1. α-cristobalite SiO2(101) surface with 4.9 single silanol groups/nm², reaction Zr-O-H* + TiCl4 → Zr-O-TiCl3* + HCl (next cycle's ligand exchange; following O-H* + ZrCl4 → O-ZrCl3* + HCl and then O-ZrCl3* + H2O → O-ZrCl2(OH)* + HCl and then O-ZrCl2(OH)* + H2O → O-ZrCl(OH)2* + HCl and then O-ZrCl(OH)2* + H2O → O-Zr(OH)3* + HCl; the grafted Zr is bonded to one O and one OH of the surface), lateral cell size 1.63 nm²: RPBE//r²SCAN+rVV10 (remark: not checked against measurements; other bonds change too) final-state energy with the by-product desorbed, referenced to the isolated reactants 0.32 eV, energy of the adsorbed products relative to the separated reactants, prior to desorption 0.58 eV, ΔE for desorption of the volatile product -0.26 eV
2. the reaction CHOH* → COH* + H* on Al/Cu-terminated η2-CuAl(001) (axes b < c < a): r²SCAN+rVV10//rev-vdW-DF2 (remark: not checked against measurements) ΔE_r (each adsorbed species calculated separately) 0.99 eV
3. the reaction Me-amd* + CH3CH2OH* → HMe-amd* + CH3CH2O* on Co(0001), HMe-amd: N,N'-dimethylacetamidine, Me-amd: N,N'-dimethylacetamidinate: rev-vdW-DF2 (remark: not checked against measurements) ΔE_r (each adsorbed species calculated separately) -0.44 eV
4. amorphous Al2O3 with 7.2 OH per nm², reaction O-H* + WF6 → O-WF5* + HF (first ligand exchange), 1.11 nm² cell: HSE06-D3(BJ)//r²SCAN+rVV10 (remark: not checked against measurements; one patch of a glass that a learned potential made) reaction energy from separated reactants to separated products, best site found -1.21 eV
5. the reaction SiH3CH3* → SiH2CH3* + H* on Si-terminated NiSi2(111) precovered with 1.7 PF3 per nm², 1.15 nm² cell: RPBE//rev-vdW-DF2 (remark: not checked against measurements; an adsorbed state may be short-lived) ΔE_r (each adsorbed species calculated separately) -0.70 eV
6. the reaction CCHCHCHC* → CCHCHCC* + H* on Al/Co-terminated CoAl(110) precovered with 13.2 Al per nm², 0.91 nm² cell: RPBE//rev-vdW-DF2 (remark: not checked against measurements; the surface itself rearranges) ΔE_r (each adsorbed species calculated separately) 0.45 eV
7. decomposition of adsorbed SiClCH2CHCH2 to adsorbed CH2CHCH2 and adsorbed SiCl on Co/Si-terminated CoSi2(110): RPBE//rev-vdW-DF2 (remark: not checked against measurements; the surface itself rearranges) ΔE_r (each adsorbed species calculated separately) -0.09 eV
8. reaction Hf(NH3)(Cp)* → Hf(NH3)* + (Cp)* on Hf/N-terminated HfN(100): r²SCAN+rVV10//rev-vdW-DF2 (remark: this method puts whole depositions too far uphill) ΔE_r (each adsorbed species calculated separately) 0.61 eV
9. Al(CH2CHCH2)(C2H5)(ads) → Al(CH2CHCH2)(ads) + C2H5(ads) on NiAl(100) with Al termination: rev-vdW-DF2 (remark: this method puts whole depositions too far uphill) ΔE_r (each adsorbed species calculated separately) -0.17 eV
10. the reaction SiH3Cl* → SiH2Cl* + H* on Si-terminated IrSi(011) (axes b < a < c) precovered with 7.6 Si per nm², 1.57 nm² cell: RPBE//rev-vdW-DF2 (remark: not checked against measurements) ΔE_r (each adsorbed species calculated separately) -1.03 eV
11. BH3* + I* -> BH2* + HI* on Cu (111): rev-vdW-DF2 (remark: not checked against measurements) ΔE_r (each adsorbed species calculated separately) 2.05 eV
12. SiCl2N(CH3)2(ads) → N(CH3)2(ads) + SiCl2(ads) on Mo5Si3(110) with Si termination: rev-vdW-DF2 (remark: not checked against measurements) ΔE_r (each adsorbed species calculated separately) -0.50 eV
13. hydrogenated amorphous silicon carbide (SiC:H) with 42% H (modelled as Si40C44H60), reaction Si-C + HBr → Si-Br + H-C of one molecule with one Si-C bond, lowest found in a search over such bonds: PBE0-D3(BJ) on r²SCAN+rVV10 geometries (remark: the same calculation in r2SCAN+rVV10 missed its lab check on reaction energies; the glass is a bond-switching model) net reaction energy E_rxn (reference: molecule in vacuum and empty glass matrix, negative values favorable) -1.64 eV
14. otherwise H-covered Ge(001)-2×1, reaction SnCl4(g) → SnCl3* + Cl* (dissociative adsorption; SnCl3 goes to the Sn atom and Cl to the Ge atom) at neighbouring atoms of two dimers in one row (bare Ge and bare Sn), 2.56 nm² cell: RPBE//r²SCAN+rVV10 (remark: not checked against measurements) energy change on going from the separated reactants to the product -1.39 eV
15. H2_ads → 2 H_ads on WSi2(112) (tetragonal, Si-terminated, H precoverage 9.6 nm⁻²), lateral cell area: 1.24 nm²: optB88-vdW//rev-vdW-DF2 (remark: not checked against measurements; the layer rearranges into a higher form than its reference, and a lower one may exist) ΔE_r (each adsorbed species calculated separately) 0.14 eV
16. amorphous Si3N4 with 4.3 NH2 and 4.3 NH per nm², reaction NH2* + H2O2 → OOH* + NH3 (surface group's replacement), lateral cell size 1.16 nm²: rev-vdW-DF2//r²SCAN+rVV10 (remark: not checked against measurements; its edge-sharing tetrahedra may be unusually reactive; one patch of a glass that a learned potential made) final-state energy with the by-product desorbed, referenced to the isolated reactants -0.47 eV, energy of the adsorbed products relative to the separated reactants, prior to desorption -0.77 eV, ΔE for desorption of the volatile product 0.30 eV